Computed values

With rev-vdW-DF2//r2SCAN+rVV10, we obtain for tetrakis(ethylmethylamido)hafnium adsorbed on a full inhibitor layer of bis(dimethylamino)dimethylsilane (bound by SiMe2(NMe2)2 + H* → SiC4H12N* + C2H7N; 1.7 per nm²) on a-HfO2 with an OH site density of 6.7 sites/nm² (supercell area of 1.19 nm²) (remark: not checked against measurements; one patch of a glass that a learned potential made) an E_ads of the molecule (negative = bound) of -0.85 eV.

Calculations on the second transition state in the aqueous cleavage of the B-O bond of [B(OH)2F-OSiH3]⁻ (a cluster model of borosilicate glass) by water (helped by H3PO4) (3 further explicit waters, etchant at 1 mol/L, dissociative path; at this point: B-O forms) with B3LYP-D4/C-PCM yield a length of the B–O bond to the leaving group of 3.533 Å, an imaginary frequency (absolute value) of 159 cm-1, an incipient B–O bond length of 2.118 Å and a forming bond–leaving group bond angle of 93 °.

With LAK on r2SCAN geometries, we obtain for an O vacancy (charge +1; the missing O was bonded to 2 In and 2 Zn; nearest metals In at 2.0 Å, Zn at 2.2 Å, Zn at 2.6 Å, In at 3.2 Å and In at 3.5 Å) in amorphous In-Ga-Zn-O (In:Ga:Zn = 4:2:3) (remark: not checked against measurements; a learned potential made the glass; it may ionize in a larger cell; this form is never the stable one in HSE06) a square root of the second central moment of the full EPR spectrum due to In, Ga and H hyperfine interactions of 409.7 mT, a root-mean-square width of the entire electron spin resonance spectrum arising from indium, gallium and hydrogen hyperfine interactions (neglecting the nucleus that broadens it most) of 53.6 mT and a fractional spin participation ratio in a supercell of approximately 170 atoms of 0.070.

With rev-vdW-DF2, we obtain for Ru(c-CCHCHCHCH)* → Ru* + c-CCHCHCHCH* on Ru(10-15) a Ru–C distance in the transition state, breaking bond of 2.51 Å, a magnitude of the imaginary frequency at the transition state in the rigid-slab approximation of 117 cm-1, a q_Bader(ads) at the TS of -0.42 e and a ΔZPE‡ (forward) of 0.00 eV.

With r2SCAN+rVV10//rev-vdW-DF2, we obtain for the reaction Nb(N(CH3)2)5(g) + 2 SiHCl3(g) → NbSi2(s) + 5 CH3NCH2(g) + 1/2 H2(g) + 6 HCl(g) (remark: this method missed its lab check, putting depositions too far uphill) an E_elec(products) − E_elec(reactants) of 10.37 eV, a ΔG at 200 °C with each gas at 1 bar of 3.46 eV, a ΔG at 300 °C with each gas at 1 bar of 2.20 eV and a ΔG at 400 °C with each gas at 1 bar of 0.95 eV.

Calculations on Sn(NMe2)4 adsorbed on TiN(111), with a full layer of NH in the places of the next N (molecular adsorbate, areal density 1.08 nm⁻²) with r2SCAN+rVV10 (remark: not checked against measurements; an idealized termination) yield an adsorption energy E_ads (negative = exothermic) of -0.88 eV.

Calculations on rutile TiO2 with 2 In for Ti and 2 interstitial H in 8 formula units (lowest arrangement found, stress-free, space group Ima2, the ideal rutile cell's axes a ≤ b, single domain at 0 K and fixed strain) with LDA (remark: the same calculation in r2SCAN+rVV10 missed its lab check; undoped rutile TiO2 comes out much too soft) yield a mean static dielectric constant ε_0 of 40.7, a static ε_r (E ∥ a) of 40.4, a static relative permittivity along the b axis of 40.4 and a static dielectric constant along c of 41.4.

Calculations on a Zn atom (bonded to 4 O; 3.76 Å from the defect) at interstitial H (charge -1; as H on metal; nearest metals Zn at 1.6 Å, Zn at 1.7 Å, Zn at 2.7 Å, Zn at 2.8 Å and In at 2.8 Å) in amorphous In-Zn oxide (In:Zn = 1:5) with r2SCAN (remark: not checked against measurements; a learned potential made the glass; usually not the lowest form at this charge; without the cell's charged background, about 0.2 eV higher per unit of positive charge; with the core hole its sign may differ) yield a Zn 1s binding energy shift in the initial-state approximation, relative to the Zn mean in the pristine film of 0.09 eV and a ΔE_B(Zn 1s, initial state) with respect to the same site in the defect-free cell of -0.15 eV.

Calculations on the reaction SnF(OH)(g) + e⁻ → SnF(g) + OH⁺(g) + 2e⁻ with PBE0-D3(BJ)//ωB97X-D3(BJ) (remark: not checked against measurements) yield a thermochemical threshold at 0 K of 16.96 eV.

Calculations on diffusion of silver atoms along the Σ9 coincidence-site-lattice symmetric tilt boundary (221)[1-10] in fcc gold with PBEsol (remark: the same calculation in r2SCAN missed its lab check; may depend on the cell's width) yield an energy barrier for Ag interstitial or interstitialcy migration along [1-10] of 0.52 eV.

With PBEsol, we obtain for randomly located palladium vacancy defects (V_Pd) in palladium silicide (Pd2Si) (space group P-62m) (defect-to-lattice-site ratio 12.2:100, corresponding to 18% of the palladium positions) (remark: a cell changed shape, which a film might not allow) a crystallographic density D_x of 8.58 g/cm³ and a (V − V_perfect)/V_perfect at equal number of lattice sites (uncertainty ≥ 0.5 pp) of -6.0 %.

With LC-ωPBE-D3(BJ)/SMD//B3LYP-D4, we obtain for HBr attack on a Ge(OH)3-OSiH3 cluster representing oxidized SiGe with Ge–O bond rupture in aqueous medium (3 more waters included explicitly, 1 mol dm⁻³ etchant with its components already associated, proceeds associatively) (remark: this method missed its lab check) a Gibbs free energy barrier at 25 °C (largest rise from the reactants or any preceding minimum) of 50.9 kJ/mol and a log10 of the Eyring rate constant per bond (s⁻¹) at 25 °C and 1 M preassociated etchant of 3.9.